Ba3Rh2Zn (P21/c) / r2SCAN / volume 31.3 Å³ per atom
Bi3ScCr2O12 (C2/c) / r2SCAN / gap slope with pressure -78.3 meV/GPa / computed gap slope with log volume 5.20 eV / computed least direct gap slope with log volume 5.69 eV / hydrostatic bulk modulus 66.4 GPa
WP4O13 (P-1) / r²SCAN+rVV10 / mean Bader charge (W) 3.27 e / mean Bader charge (P) 3.85 e / mean Bader charge (O) -1.44 e
MnFeAs4 (P2/m) / r2SCAN / states at the Fermi level per eV per atom of its element (Mn 3d) 0.19 / states at the Fermi level per eV per atom of its element (Fe 3d) 0.11 / states at the Fermi level per eV per atom of its element (As 4s) 0.005 / states at the Fermi level per eV per atom of its element (As 4p) 0.046